1. Ir7Al (Fm-3m): r2SCAN shear elastic modulus 203 GPa, Young's modulus 508 GPa, Poisson's coefficient ν 0.25, ρ 20.2 g/cc, B 344 GPa, A_U 0.23
2. C15H7FO2 (P-1): r2SCAN+rVV10 shear elastic modulus 5.3 GPa, Young's modulus 14.1 GPa, Poisson's coefficient ν 0.33, ρ 1.59 g/cc, B 12.7 GPa, A_U 6.5
3. W3MoSe2S6 (P-6m2): r2SCAN+rVV10 shear elastic modulus 41.1 GPa, Young's modulus 99.7 GPa, Poisson's coefficient ν 0.21, ρ 7.38 g/cc, B 40.5 GPa, A_U 5.7
4. SmAuSn (P63mc): r2SCAN shear elastic modulus 46.1 GPa, Young's modulus 117 GPa, Poisson's coefficient ν 0.27, ρ 10.6 g/cc, B 82.3 GPa, A_U 0.23
5. C3H4N6O (P21/c): r2SCAN+rVV10 shear elastic modulus 6.9 GPa, Young's modulus 18.0 GPa, Poisson's coefficient ν 0.31, ρ 1.75 g/cc, B 15.4 GPa, A_U 1.3
6. Al2SnTe (I-42d): r2SCAN+rVV10 shear elastic modulus 26.1 GPa, Young's modulus 66.4 GPa, Poisson's coefficient ν 0.27, ρ 4.15 g/cc, B 48.3 GPa, A_U 0.51
7. Mg3ZrPt2 (Pmc21): r2SCAN shear elastic modulus 27.6 GPa, Young's modulus 75.8 GPa, Poisson's coefficient ν 0.37, ρ 8.22 g/cc, B 98.5 GPa, A_U 1.1
8. LaNiAgSn2 (P4/nmm): r2SCAN shear elastic modulus 38.7 GPa, Young's modulus 101 GPa, Poisson's coefficient ν 0.31, ρ 8.15 g/cc, B 88.7 GPa, A_U 0.33
9. ScPdZn (Cmcm): r2SCAN shear elastic modulus 46.3 GPa, Young's modulus 122 GPa, Poisson's coefficient ν 0.32, ρ 7.04 g/cc, B 113 GPa, A_U 0.22
10. Sr6NiAu2 (R-3): r2SCAN shear elastic modulus 8.7 GPa, Young's modulus 22.3 GPa, Poisson's coefficient ν 0.28, ρ 4.48 g/cc, B 17.1 GPa, A_U 0.54
11. C24H26Cl2N4O12 (P2/c): r2SCAN+rVV10 shear elastic modulus 8.5 GPa, Young's modulus 22.6 GPa, Poisson's coefficient ν 0.32, ρ 1.64 g/cc, B 15.7 GPa, A_U 9.1
12. C14H23NOSi (P-1): r2SCAN+rVV10 shear elastic modulus 4.7 GPa, Young's modulus 12.0 GPa, Poisson's coefficient ν 0.28, ρ 1.24 g/cc, B 8.9 GPa, A_U 1.3
13. BaSm2S4 (Pnma): r2SCAN+rVV10 shear elastic modulus 30.8 GPa, Young's modulus 78.0 GPa, Poisson's coefficient ν 0.27, ρ 5.07 g/cc, B 52.2 GPa, A_U 0.42 [observed: density = 4.92 g/cm³ (CaFe2O4 type, pycnometry)]
14. ScZrAl4 (F-43m): r2SCAN shear elastic modulus 95.3 GPa, Young's modulus 221 GPa, Poisson's coefficient ν 0.16, ρ 3.81 g/cc, B 109 GPa, A_U 0.02
15. LaZrF7 (P21): r2SCAN shear elastic modulus 22.5 GPa, Young's modulus 57.4 GPa, Poisson's coefficient ν 0.28, ρ 3.84 g/cc, B 39.8 GPa, A_U 4.1
16. ScNbO4 (C2/m): r2SCAN shear elastic modulus 54.3 GPa, Young's modulus 147 GPa, Poisson's coefficient ν 0.35, ρ 4.08 g/cc, B 166 GPa, A_U 1.3